{"compound": "AcSc₁₁Al₁₂N₂₄(10-1) surface", "space_group": "Pm, no. 6", "method": "r2SCAN", "surface energy γ [J/m²]": 1.71}
{"compound": "orthorhombic CaTa₂O₆(101) surface", "method": "r2SCAN", "surface energy γ [J/m²]": 1.11}
{"compound": "Hf2Ni6Pt", "space_group": "C2/m", "system": "(11-2) surface, no spin", "method": "r2SCAN", "surface energy γ [J/m²]": 2.39}
{"compound": "Rb₈KNa₁₅Sb₈Se₃₂(100) surface", "space_group": "I-4, no. 82", "method": "r2SCAN", "surface energy γ [J/m²]": 0.32}
{"compound": "KTlGeTe₅(100) surface", "space_group": "I4/mcm, no. 140", "method": "r2SCAN+rVV10", "surface energy γ [J/m²]": 0.29}
{"compound": "ordered Sc₃Te₀.₅Se₁.₅(10-2) surface", "space_group": "P2₁/m, no. 11", "method": "r2SCAN", "surface energy γ [J/m²]": 0.73}
{"compound": "Sr2MgTeO6", "space_group": "I4/m", "system": "(001) surface", "method": "r2SCAN+U+rVV10", "remark": "may be polar", "surface energy γ [J/m²]": 1.60}
{"compound": "BaNb₂O₆(130) surface", "space_group": "C222₁, no. 20", "method": "r2SCAN", "surface energy γ [J/m²]": 1.00}
{"compound": "MgGaAlO₄(001) surface", "space_group": "P4₁22, no. 91", "method": "r2SCAN", "surface energy γ [J/m²]": 1.84}
{"compound": "Fe₁₁Si₅(210) surface", "space_group": "Pm-3m, no. 221", "method": "r2SCAN", "surface energy γ [J/m²]": 2.06}
{"compound": "Ti₂CSb(10-13) surface", "space_group": "P6₃/mmc, no. 194", "method": "PBEsol", "surface energy γ [J/m²]": 1.60}
{"compound": "Pt₉Cu₃B₅(11-20) surface", "space_group": "P-62m, no. 189", "method": "r2SCAN", "surface energy γ [J/m²]": 1.78}
{"compound": "AgInS2", "space_group": "Pna21", "system": "(011) surface", "method": "r2SCAN+rVV10", "surface energy γ [J/m²]": 0.57}
{"compound": "PdAg6", "space_group": "R-3m", "system": "(0001) surface", "method": "PBEsol", "surface energy γ [J/m²]": 1.17}
{"compound": "BaLa₂Ta₂N₆(105) surface", "space_group": "I4/mmm, no. 139", "method": "r2SCAN", "surface energy γ [J/m²]": 0.95}
{"compound": "Ta2N", "space_group": "P-31m", "system": "(11-22) surface", "method": "r2SCAN+rVV10", "surface energy γ [J/m²]": 3.35}
{"compound": "CsCuSe4", "space_group": "P212121", "system": "(001) surface", "method": "r2SCAN", "surface energy γ [J/m²]": 0.14}
{"compound": "YHf₂N₃(10-12) surface", "space_group": "P-3m1, no. 164", "method": "r2SCAN", "surface energy γ [J/m²]": 1.54}
{"compound": "Ti6IrZn", "space_group": "Pm-3", "system": "(201) surface", "method": "r2SCAN", "surface energy γ [J/m²]": 2.14}
{"compound": "L21 Ru₂NbAl(111) surface", "method": "r2SCAN+rVV10", "surface energy γ [J/m²]": 3.65}
{"compound": "InAlO3", "space_group": "P63/mmc", "system": "(10-12) surface", "method": "r2SCAN+rVV10", "surface energy γ [J/m²]": 1.69}
{"compound": "Ni₂SiO₄ spinel(211) surface", "method": "r2SCAN+U+rVV10", "surface energy γ [J/m²]": 2.32}
{"compound": "V₄Ga₂N(001) surface", "space_group": "I4₁/amd, no. 141", "method": "r2SCAN+rVV10", "surface energy γ [J/m²]": 2.00}
{"compound": "Zr5TaSi4", "space_group": "P4/m", "system": "(130) surface", "method": "r2SCAN+rVV10", "surface energy γ [J/m²]": 2.55}
{"compound": "MgCdSn₂P₄(001) surface", "space_group": "I-4, no. 82", "method": "r2SCAN", "remark": "may be polar", "surface energy γ [J/m²]": 0.88}
{"compound": "Ti₃NiZn₂(10-10) surface", "space_group": "P-3m1, no. 164", "method": "r2SCAN+rVV10", "surface energy γ [J/m²]": 2.13}
{"compound": "InSn₄Bi(010) surface", "space_group": "C2/m, no. 12", "method": "r2SCAN", "remark": "perhaps lowered by a distortion", "surface energy γ [J/m²]": 0.27}
{"compound": "Hf₂NbGe₂(100) surface", "space_group": "P4/mbm, no. 127", "method": "r2SCAN", "surface energy γ [J/m²]": 2.18}
{"compound": "Fe13Ge2", "space_group": "C2/m", "system": "(010) surface", "method": "r2SCAN", "surface energy γ [J/m²]": 2.22}
{"compound": "Mg₂RhGe₂(001) surface", "space_group": "C2/m, no. 12", "method": "r2SCAN", "surface energy γ [J/m²]": 0.95}
{"compound": "PrPt4B", "space_group": "P6/mmm", "system": "(10-12) surface", "method": "r2SCAN", "surface energy γ [J/m²]": 1.59}
{"compound": "AuV₄₇N₂₄(110) surface", "space_group": "Cm, no. 8", "method": "r2SCAN", "surface energy γ [J/m²]": 2.75}